First-principles data

| compound | system | method | result |
|---|---|---|---|
| octafluorocyclobutane adsorbed on a free monolayer of h-BN | coverage 0.74 per nm², intact | r²SCAN+rVV10 | net QTAIM charge of the adsorbate -0.03 e; vacuum level shift upon adsorption -0.04 eV |
| CH3C(N)CO adsorbed on the Cu(111) surface | - | rev-vdW-DF2 | net atoms-in-molecules (AIM) charge of the adsorbate -0.75 e; adsorption-induced work function shift Δφ for a surface area of 0.9 nm² per adsorbate -0.21 eV; highest-frequency harmonic mode of the adsorbate 3043 cm^-1 |
| tBuCOOH adsorbed on β-Si3N4(0001) with 6.0 NH2 and 6.0 NH per nm² | coverage 0.67 per nm², intact | r²SCAN+rVV10 | net QTAIM charge of the adsorbate -0.11 e; vacuum level shift upon adsorption 0.41 eV |
| SiHCl adsorbate on the silicon-terminated (112) face of tetragonal-phase WSi2 | - | rev-vdW-DF2 | net atoms-in-molecules (AIM) charge of the adsorbate 0.02 e; adsorption-induced work function shift Δφ for a surface area of 1.24 nm² per adsorbate 0.18 eV; highest-frequency harmonic mode of the adsorbate 2113 cm^-1 |